- the reaction TiCl3* → TiCl2* + Cl* on N/Ti-terminated TiN(100): harmonic transition-state theory on rev-vdW-DF2 (remark: this method missed its lab check on barriers) log10 k_fwd (s⁻¹) at 200 °C 2.9, log10 k_fwd (s⁻¹) at 300 °C 4.6, log10 k_fwd (s⁻¹) at 400 °C 5.8, log10 of the reverse rate constant in s⁻¹ at 300 °C, per site at unit coverages 9.1